Rb2As3 (Fmmm)
functional: r2SCAN+rVV10
mean on site force constant (Rb): 29 N/m
mean on site force constant (As): 118 N/m

Cs6K3GaSb4 (P6_3/mmc)
functional: r2SCAN+rVV10
mean on site force constant (Cs): 22 N/m
mean on site force constant (K): 27 N/m
mean on site force constant (Ga): 93 N/m
mean on site force constant (Sb): 54 N/m

LaIrIn5 (P4/mmm)
functional: r²SCAN
mean on site force constant (La): 123 N/m
mean on site force constant (Ir): 142 N/m
mean on site force constant (In): 87 N/m

ordered In0.5Al0.5N (I-42d)
functional: r²SCAN
mean on site force constant (In): 250 N/m
mean on site force constant (Al): 327 N/m
mean on site force constant (N): 282 N/m